Computed values

Calculations on the N-N pair (N_O–N_O) in rutile germanium dioxide (charge +1, spin 1/2, about C1 symmetry, nucleus: Ge with 5 O at 1.86 to 1.94 Å and 1 N at 1.96 Å, 2.74 Å from the atom with the most spin) with HSE (remark: this charge is never the stable one; the isotropic part lacks core polarization) yield a ⁷³Ge principal hyperfine coupling constant of smallest magnitude of -21.5 MHz, an intermediate-magnitude principal value of the ⁷³Ge hyperfine tensor of -21.7 MHz and a germanium-73 hyperfine interaction along the principal axis of strongest coupling of -25.6 MHz.